Simulation summary

## substitutionally doped 2H-WSe2 (P63/mmc, V on W, site fraction 12.5%, N_V = 2.0×10²¹ cm⁻³), layered bulk, periodic dopants (q = 0), undoped r2SCAN+rVV10 cell, w/o SOC
LAK on r2SCAN+rVV10 geometries results
remark: not checked against measurements
centroid of the majority-spin V d resonance in the conduction band, measured from the valence band maximum: 1.59 eV
Ed,min − EV for the majority-spin V d level in the conduction band: 0.91 eV
upper band edge of the majority-channel V d states in the conduction band relative to the VBM: 2.73 eV
fractional occupation of the majority-spin V d level in the CB: 0.0 %
V character of the majority spin V d-derived conduction-band level: 46 %